| Compound | Space group | System | Method | Volume per atom [Å³ per atom] |
|---|---|---|---|---|
| InGa6Sb7 | R3m | - | r²SCAN | 29.8 |
| Ga5AlP6 | C222 | - | r²SCAN | 20.3 |
| Pb3ZrNb2O9 | P4/mmm | - | PBEsol | 13.5 |
| HfSnO4 | Cmmm | under uniaxial strain of -1% in the [001] direction | PBE | 12.6 |